DFT results

VW2Si6 (vanadium tungsten silicide) (No. 21)
functional: optB88-vdW
N(E) within ~0.2 eV of EF: 0.281 states/eV per atom

Mo3Ni2N (molybdenum nickel nitride) (No. 213), neutral interstitial C atom (C(i)), 24 atoms/cell
functional: r2SCAN
maximum host-atom displacement Δr_max: 0.370 angstrom

Fe6Co intermetallic (No. 139), (110) surface plane, film thickness 9.9 Å
functional: PBEsol
surface formation energy: 2.88 J/m^2

KNaZnSe2 (C2/c), (001) surface, 8.1 Å film
functional: HSE06
calculated E_gap: 2.81 eV

In5GaTeSe5 (No. 8), atomically thin sheet, 2-layer slab
functional: rVV10
me*: 0.13 m₀

Ni3CuAl2 (P4/mmm), neutral Ni-on-Cu antisite, 24-atom cell, from the pure elements
functional: LAK
remark: doubtful: it includes the strain energy of another functional's geometry
E_form: 0.23 eV

M-type gadolinium tantalate (No. 15), Nb substitutional on Gd (NbGd), substitution level 1/4
functional: HSE06
energy of substitution: 5.00 eV

BiYO3 (Pna21)
functional: r2SCAN
formation energy from the elements: -2.59 eV per atom